According to PET-MAD-S 1.6+D3(BJ) (machine-learned potential), the (010) Al2As3In2P surface [Cm, monoclinic] (8.2 Å film) has a surface energy of 0.84 J/m².